Simulation summary

| Compound | Symmetry | Method | Hyperbolic window width [eV] | Mean imaginary part of the interband dielectric function from 800 to 2500 nm |
|---|---|---|---|---|
| CeNi2P2 | I4/mmm | r2SCAN | 0.00 | 41 |
| Ag3 Au2 La3 | P6̄2m, No. 189 | r2SCAN | 0.00 | 35 |
| Ge1 Pd1 Sr1 | I4₁md, No. 109 | r2SCAN | 0.00 | 39 |
| Ag1 Au2 Ca3 | Cmmm, No. 65 | r2SCAN | 0.00 | 4.7 |
| In3 Sr3 Zn2 | Cmcm, No. 63 | r2SCAN | 0.00 | 28 |
| Ba1 Ge2 Sn2 | I4/mmm, No. 139 | r2SCAN | 0.00 | 42 |
| Ca3 In2 Zn4 | C2/m, No. 12 | r2SCAN | 0.00 | 34 |
| SrMg2In6 | Immm | r2SCAN | 0.00 | 30 |
| As2 C2 Ti1 V3 | P3m1, No. 156 | r2SCAN | 0.00 | 44 |
| Au1 Sb2 Sn1 | Cmmm, No. 65 | r2SCAN+rVV10 | 0.00 | 67 |
| In2 P1 Pt8 | P4/mmm, No. 123 | r2SCAN | 0.00 | 37 |
| V5MoAl2 | P-4m2 | r2SCAN | 0.00 | 51 |
| As1 Ba1 Pd2 Sn1 | I4/mmm, No. 139 | r2SCAN | 0.00 | 26 |
| LaRh2Cu3 | P6/mmm | r2SCAN | 0.00 | 45 |
| Au1 Ga1 N2 Zr4 | P6̄m2, No. 187 | r2SCAN | 0.00 | 36 |
| LaRhPdGe2 | P4/nmm | r2SCAN | 0.00 | 34 |
| Ca4PtZn3 | Pmm2 | r2SCAN | 0.00 | 31 |
| B6 Nb2 V1 | P6/mmm, No. 191 | r2SCAN | 0.00 | 50 |
| Nb1 Zn13 | C2/m, No. 12 | r2SCAN | 0.00 | 52 |
| Al1 La2 Pd4 Zn3 | P4̄m2, No. 115 | r2SCAN | 0.00 | 43 |
| Mn1 Ni2 Zn2 | C2/m, No. 12 | r2SCAN | 0.00 | 19 |
| Ca1 Mg6 Zn6 | Immm, No. 71 | r2SCAN | 0.00 | 61 |
| YMg2Sn2 | P4/mmm | r2SCAN | 0.00 | 27 |
| TiV4Mo5 | P4/mmm | r2SCAN | 0.00 | 36 |
| Ni7 Sb1 Si2 | I4/mmm, No. 139 | r2SCAN | 0.00 | 39 |
| Cu2 K2 Mg1 Se4 | C2/m, No. 12 | r2SCAN | 0.49 | 4.1 |
| CaB4 | P4/mbm | r2SCAN | 0.00 | 5.7 |
| Ni5GaAl2 | Cmmm | r2SCAN | 0.00 | 44 |
| Ir2 Sn2 Zn3 | P6₃/mmc, No. 194 | r2SCAN | 0.00 | 31 |
| CaMg2Zn2Ga2 | R-3m | r2SCAN | 0.00 | 19 |
| La8Al2Si | C2/m | r2SCAN | 0.00 | 47 |
| Al1 Mg14 Si1 | P6̄m2, No. 187 | r2SCAN | 0.00 | 82 |